cubic BMn₂Rh₆ [Fm3̄m] was studied in r²SCAN, where its total magnetic moment per atom equals 0.93 μ_B/atom.
Within DFT-LDA, Zr_U in hexagonal CuSbU [P6₃/mmc] (on 1 of 12 sublattice sites) (remark: doubtful: it includes the strain energy of another functional's geometry) is found to have a substitution energy of -1.02 eV.
Within r2SCAN+SOC, Sb_Si in tetragonal LaMgRhSi₂ [I4̄m2] (on 1 of 10 sublattice sites) is found to have a N(E) within ~0.4 eV of E_F of 0.411 states/eV per atom.
a (101̄0)-oriented hexagonal Ge₂Ni₆Si surface [P6̄2m] (5.6 Å thick film) was studied in GGA-PBEsol, where its average nearest-neighbor distance equals 2.318 Å, its slab thickness d between the centres of the outermost atoms equals 3.885 Å and its minimum interatomic distance equals 2.264 Å.
a (100)-oriented tetragonal Hg₄MgSTe₄ surface [I4̄m2] (6.8 Å thick film) was studied in HSE, where its specific surface energy equals 0.19 J m⁻².
trigonal AgY₃Zn₂ [P3̄m1] was studied in DFT-LDA, where its volume per atom equals 21.1 Å^3/atom.
Within GGA-PBEsol, monoclinic AlBi₂GaS₄ [C2/m] is found to have a N(E) within ~0.4 eV of E_F of 0.117 states/eV per atom and an enthalpy of mixing ΔH_mix from the C2/c end members AlBiS₂ and GaBiS₂ of 1.421 meV per atom.
Within GGA-PBEsol, Ag_Cu in trigonal Cu₂Ir [P3̄m1] (on 1 of 18 sublattice sites) is found to have a N(E) within ~0.4 eV of E_F of 0.672 states/eV per atom.
a (010)-oriented monoclinic ordered CdS₀.₂₅Se₀.₇₅ surface [C2/m] (7.9 Å thick film) was studied in r²SCAN, where its specific surface energy equals 0.57 J m⁻².
Neutral V_K (site 1 of 2) in monoclinic CdK₂O₄Pb [P2/m] (periodic cell with 32 atoms) was studied in GGA-PBEsol, where its calculated largest eigenvalue gap in the neighborhood of the Fermi level equals 0.656 eV and its calculated E_LUMO − E_HOMO equals 0.020 eV.
The (110) surface of InSnBi [F-43m] (5.2 Å film) was studied in DFT-LDA, where its N(E) within ~0.2 eV of E_F equals 0.367 states/eV per atom.
Neutral Alᵢ in tetragonal Al₄Ba₂MgZn₃ [P4̄m2] (periodic cell with 30 atoms) was studied in r²SCAN, where its displacement d_max of the most displaced host atom equals 3.198 Å.